* ZnCN2 [R-3m]: r²SCAN+rVV10 G 31 GPa, modulus of elasticity 87 GPa
* YW₄C₄ [#87]: r2SCAN G 96 GPa, modulus of elasticity 254 GPa
* Hg₃As₂Se₆ [#217]: HSE06 calculated band gap Eg 2.2 eV
* CdZn₇Se₈ [#216]: Boltzmann equation in r²SCAN ratio of maximum to minimum directional lattice thermal conductivity at 300 K from the Boltzmann transport equation with the r2SCAN functional 1.00, lattice contribution to the thermal conductivity along the least conducting axis at 300 K, calculated by solving the BTE with the r²SCAN functional 9.18 W m-1 K-1, mean relative spectral width of the phonon modes at 300 K from Boltzmann transport theory at the r²SCAN level 1.10 %, orientation-averaged phonon thermal conductivity at 300 K from r²SCAN Boltzmann transport calculations 9.18 W m-1 K-1